DFT results

We ran DFT (PBEsol) on Cd₆S₆SeTe₃Zn₄ in P1, triclinic and found that its ΔH_mix relative to Cd₃Zn₂S₃Se₂ (Cm) and Cd₃Zn₂S₃Te₂ (Cm) is 0.510 meV/atom.